tetragonal Na2TlPO4 in I-42m, tetragonal | optPBE-vdW | electron effective mass: 0.68 m₀
monoclinic Pb3ZrTiSnO9 in Cm, monoclinic, biaxially strained by -1% in the (010) plane | DFT (PBEsol) | electron effective mass: 0.35 m₀
orthorhombic SrAsP in Pna2_1, orthorhombic | mBEEF | electron effective mass: 0.85 m₀
monoclinic GeF4 in C2/c, monoclinic | r2SCAN+D3(BJ) | electron effective mass: 0.70 m₀
delafossite YCuO2 in R-3m, rhombohedral, biaxially strained by +3% in the (0001) plane | HSE06 hybrid DFT | electron effective mass: 0.67 m₀
In5P2As2Sb in C2 | TASK | electron effective mass: 0.06 m₀
SiGeO4 in I-4, +1.8% shear strain between [100] and [001] | GLLB-SC | electron effective mass: 0.62 m₀
trigonal Cd3Zn3S2Se4 in P3m1, trigonal | DFT (PBEsol) | electron effective mass: 0.09 m₀
monoclinic ordered Mg0.125Zn0.875O in Cm, monoclinic, biaxially strained by +1.6% in the (100) plane | DFT (PBEsol) | electron effective mass: 0.17 m₀
tetragonal BeZnTe2 in I-42d, tetragonal | TASK | electron effective mass: 0.36 m₀
rhombohedral TlSiP in R3m, rhombohedral | HSEsol | electron effective mass: 0.06 m₀
tetragonal CaGa2Te4 in P-42m, tetragonal | DFT-LDA | electron effective mass: 0.14 m₀